First-principles data

* WSeS (P6̄m2, #187), temperature: 300: Boltzmann equation in r²SCAN+D4 mean κ_lat at T = 300 K obtained by solving the phonon Boltzmann equation with r2SCAN force constants 73.50 W m-1 K-1, minimum principal component of κph(300 K) from the BTE at the r²SCAN level 1.15 W m-1 K-1, maximum-to-minimum directional phonon thermal conductivity ratio at 300 K from vdW-corrected r²SCAN 95.1, mean fractional phonon linewidth ⟨Γ/ω⟩ at T = 300 K from vdW-corrected r²SCAN 0.2 %, coherence fraction κC/(κP + κC) at 300 K from r2SCAN BTE calculations 0.00 %